According to SevenNet-l3i5 (machine-learned potential), a (010) slab of BeGeN$_2$ [Pna2$_1$] (14.8 Å thin film) has an E$_{surf}$ of 1.95 J/m². According to r2SCAN+SOC, a (100) slab of CuBaPS$_4$ [I$\bar{4}$] (6.8 Å thin film) (remark: doubtful: it includes the strain energy of another functional's geometry) has an E$_{surf}$ of 0.18 J/m². According to DFT (r2SCAN), a (110) slab of barium divanadate [C2/m] (18.5 Å thin film) (remark: doubtful: the cells may differ in a second way, such as a distortion that only some of them made, so their differences needn't come from the stated change) has an E$_{surf}$ of 0.43 J/m². At the MACE-MPA-0 (machine-learned potential) level, a (001) slab of HfSeTe [F$\bar{4}$3m] (10.9 Å thin film) shows an E$_{surf}$ of 0.32 J/m².